- monoclinic hafnium dioxide, F substitutional on O adjacent to a C substitutional on O, charge +2, spin 1/2, on the O site with 3 Hf at a mean 2.08 Å and the O site with 3 Hf at a mean 2.08 Å, about C1 symmetry, nucleus: F with 3 Hf at 2.15 to 2.25 Å, part of the defect, 2.74 Å from the atom with the most spin: r²SCAN on HSE06 geometries net spin on the atom (in its Voronoi cell) 0.013 electrons
- diamond cubic elemental silicon, Cu interstitial adjacent to substitutional Zn, charge +1, spin 1, about C3v symmetry, nucleus: Si with 3 Si at 2.35 Å, 1 Zn at 2.55 Å and 1 Cu at 2.58 Å, with the most spin, mean of 3 alike: DD-PBE0 on HSE06 geometries (remark: the ground state is unsure; probably depends on the cell's size) net spin on the atom (in its Voronoi cell) 0.168 electrons
- 4H-carborundum, Si vacancy defect adjacent to a F substitutional on C, 4H polytype, charge +2, spin 3/2, on the hexagonal site of Si and the quasi-cubic site of C, about Cs symmetry, nucleus: Si with 4 C at 1.84 to 1.89 Å, 1.84 Å from the atom with the most spin: r²SCAN on HSE06 geometries (remark: a state with opposed spins is lower; not HSE06's ground state) net spin on the atom (in its Voronoi cell) 0.009 electrons
- β-trisilicon tetranitride (space group P6₃/m, No. 176), As substitutional on Si, charge -2, spin 1/2, about C1 symmetry, nucleus: Si with 4 N at 1.71 to 1.77 Å, 3.11 Å from the atom with the most spin: HSE06 hybrid DFT (remark: this charge is never the stable one) net spin on the atom (in its Voronoi cell) 0.004 electrons, net s spin on the atom (in its PAW sphere) 0.002 electrons, net p spin on the atom (in its PAW sphere) 0.001 electrons
- α-quartz silicon dioxide, Au interstitial, charge +2, spin 1/2, about C2 symmetry, nucleus: Si with 4 O at 1.57 to 1.70 Å, 2.88 Å from the atom with the most spin, mean of 2 alike: DD-PBE0 on HSE06 geometries net spin on the atom (in its Voronoi cell) -0.002 electrons
- bixbyite In2O3 (space group Ia-3), Mn on In's site, charge 0, spin 2, on the In site with 6 O at a mean 2.19 Å, about C2 symmetry, nucleus: In with 6 O at 2.10 to 2.23 Å, 3.87 Å from the atom with the most spin, mean of 2 alike: DD-PBE0 on HSE06 geometries net spin on the atom (in its Voronoi cell) 0.002 electrons